GW (G0W0 from PBEsol) predicts that SiGe (Cm, monoclinic) (+1.6% biaxial strain in the (010) plane) has a calculated band gap of 0.8 eV. As measured, Si0.5Ge0.5 (alloy, amorphous) has an optical gap of 1.43 eV (film, hydrogenated a-Si,Ge:H, about 50 at.% Ge, magnetron sputtered, Tauc plot).